Simulation summary

(0001) beta-Ge3N4 surface, 7.7 Å slab; HSE06@PBE; valence band maximum below the vacuum level 6.77 eV
orthorhombic AuHO2 (Pmn21), 2D sheet, 5-layer-thick film; HSE06@PBE (remark: doubtful); valence band maximum below the vacuum level 7.50 eV
HfSSe (P3m1), sheet, 2 layers; HSE06@PBE; valence band maximum below the vacuum level 6.16 eV
(11-20) trigonal In3AlP4 surface (P3m1), 6.1 Å slab; PBEsol+D3; valence band maximum below the vacuum level 5.43 eV